| Formula | Symmetry | Case | Theory | Remark | Result |
|---|---|---|---|---|---|
| hexagonal hafnium zirconium nitride (HfZr7N8) | #187 | oxygen on the nitrogen site (ON) (site 1 of 4), x_O = 4.17% | PBEsol | - | D(E) averaged from about 0.4 eV below to about 0.4 eV above EF 0.273 states/eV per atom |
| tetragonal magnesium monosulfide | #136 | arsenic on the sulfur site (AsS), 1 out of 16 | HSE06 | - | computed maximum bandgap in the neighbourhood of the Fermi energy 1.905 eV; computed ε(lowest unoccupied) − ε(highest occupied) 1.628 eV; net μ_spin per cell 1 μB; highest spin magnetic moment among all atomic sites 0.351 μB |
| tetragonal Sc5In2Al intermetallic | #139 | neutral indium monovacancy (VIn), 32-atom simulation cell | LDA | - | D(E) averaged from about 0.4 eV below to about 0.4 eV above EF 1.272 states/eV per atom |
| tetragonal lanthanum zinc tin germanide (La2Zn4SnGe3) | #115 | neutral tin-on-germanium antisite defect (SnGe) (4-fold site), 30-atom supercell, elemental reference states | MS0 | doubtful: it includes the strain energy of another functional's geometry | defect formation energy 0.1 eV |
| Ti5GeSi2 | Ama2 | neutral Ti-on-Ge antisite, 32-atom cell | HSE06 | - | D(E) averaged from about 0.4 eV below to about 0.4 eV above EF 0.471 states/eV per atom |
| orthorhombic IrIn3 intermetallic | #63 | (001)-oriented surface, 8.7-Å-thick slab | optPBE-vdW | - | work function φ 4.1 eV |
| NiAgCu5 | I4mm | (100) surface, 5.3 Å film | HSE06 | - | computed band gap 0.0 eV |
| cubic strontium tungsten oxide (SrW4O12) | #229 | - | r2SCAN | - | lattice parameter a 7.680 angstrom |
| monoclinic Sn3Si5CGe7 | #8 | - | r2SCAN | - | D(E) averaged from about 0.4 eV below to about 0.4 eV above EF 0.073 states/eV per atom |
| orthorhombic lanthanum iron oxide | #62 | nitrogen on the oxygen site (NO) (5-fold site), 1 out of 24 | HSEsol | - | net μ_spin per cell 39 μB; highest spin magnetic moment among all atomic sites 4.099 μB |
| monoclinic Co2Pt2NiAl intermetallic | #12 | - | MACE-MPA-0 (machine-learned potential) | without LO-TO splitting | highest phonon wavenumber at q = 0 (without LO–TO splitting) 308 1/cm |
| tetragonal Ba4CaZn intermetallic | #123 | (110)-oriented surface, 8.7-Å-thick slab | HSE06 | - | work function φ 2.4 eV |
| orthorhombic In3GaP3Sb | #38 | (010)-oriented surface, 20.9-Å-thick slab | LDA | doubtful: it includes the strain energy of another functional's geometry | specific surface energy 0.8 J/m^2 |
| hexagonal ZrCuSn intermetallic | #186 | - | r2SCAN | - | lattice parameter a 4.449 angstrom; lattice parameter c 6.571 angstrom |
| ScBiS2 | C2/c | (010) surface, 3.6 Å film | AM05 | doubtful: it includes the strain energy of another functional's geometry | specific surface energy 0.6 J/m^2 |
| monoclinic PtCu5 intermetallic | #8 | neutral copper monovacancy (VCu) (site 4 of 5), 36-atom simulation cell | r2SCAN | - | D(E) averaged from about 0.4 eV below to about 0.4 eV above EF 0.372 states/eV per atom |